Simulation summary

With DFT (PBE), we obtain for zincblende ZnS (F-43m) (+0.5% uniaxial strain parallel to [110]) a calculated density of 4.001 g/cm³, a mean distance to the closest neighbouring atom of 2.358 Å, a distance from sulfur to the closest atom in its first coordination shell of 2.358 Å, a maximum distance from S to its first-shell neighbors of 2.361 Å and a mean transverse normal strain of -0.145 %. Experimentally, unstrained ZnS (zinc blende, F-43m) has a density of 4.1 g/cm³ (average for mineral).

Calculations on Al3PN4 (P3m1) with DFT (PBE) yield a calculated density of 3.191 g/cm³, a mean distance to the closest neighbouring atom of 1.881 Å, an a-axis lattice constant of 3.246 Å, a c of 19.15 Å and a mean first-shell distance at the P site of 1.775 Å.